## Cs2PbCl2At2 [I4/mmm]
r²SCAN results
formation energy per atom: -1.70 eV atom⁻¹

## CaAg2Se2 [P-3m1]
PBEsol results
formation energy per atom: -0.83 eV atom⁻¹

## Cd₄SnS₅ (cadmium tin sulfide) [I4/mmm]
PET-OMAD-S (machine-learned potential) results
formation energy per atom: -0.52 eV atom⁻¹

## Ga₅P₂AsBi₂ [C2]
PET-OMat-S (machine-learned potential) results
formation energy per atom: -0.16 eV atom⁻¹

## Sr₂CdAsSb [Cmc2₁]
r²SCAN results
formation energy per atom: -1.10 eV atom⁻¹

## Cu₂SnSSe₂ [Cmc2₁]
r²SCAN+D3(BJ)-ATM results
formation energy per atom: -0.36 eV atom⁻¹

## SrNiMn₂ intermetallic [R3m]
PBEsol results
remark: not the ground state
formation energy per atom: 0.43 eV atom⁻¹

## MgCu2SnTe4 [I-4]
PET-MAD-S 1.6 (machine-learned potential) results
formation energy per atom: -0.40 eV atom⁻¹

## Li₂AgAuSnS₄ [I222]
PBEsol results
formation energy per atom: -0.44 eV atom⁻¹

## K2Sr2AsP [P-4m2]
PBEsol results
formation energy per atom: -0.69 eV atom⁻¹

## SrSnS₂ (strontium tin sulfide) [Pmc2₁]
LDA results
remark: doubtful: it includes the strain energy of another functional's geometry
formation energy per atom: -1.40 eV atom⁻¹

## Zn₅CdTe₅Se [Cm]
HSE06 results
formation energy per atom: -0.63 eV atom⁻¹

## Mo6RhCu [Pm-3]
MACE-MPA-0 (machine-learned potential) results
formation energy per atom: 0.04 eV atom⁻¹

## Ag₂CuAl intermetallic [Pmmm]
LDA results
formation energy per atom: -0.05 eV atom⁻¹

## SrLuO₄ (strontium lutetium oxide) [Cm]
HSE06 results
formation energy per atom: -2.23 eV atom⁻¹

## SrMg2Pd [R3m]
HSE06 results
remark: doubtful: it includes the strain energy of another functional's geometry
formation energy per atom: -0.41 eV atom⁻¹